First-principles data

[r2SCAN+rVV10] CaCo2O4 in Pmmn, No. 59, partner: Pd(001): DFT (r2SCAN+rVV10) work of adhesion to the palladium (001) surface = 2.07 J m-2, Wad/W_coh with Pd(001) (r²SCAN+rVV10) = 0.49, excess energy per unit area of the interface with palladium (001) at the r²SCAN+rVV10 level = 2.43 J m-2
[r2SCAN+rVV10] MgNb2O4 in Pnnm, partner: Pd(001): DFT (r2SCAN+rVV10) work of adhesion to the palladium (001) surface = 1.59 J m-2, Wad/W_coh with Pd(001) (r²SCAN+rVV10) = 0.38, excess energy per unit area of the interface with palladium (001) at the r²SCAN+rVV10 level = 2.21 J m-2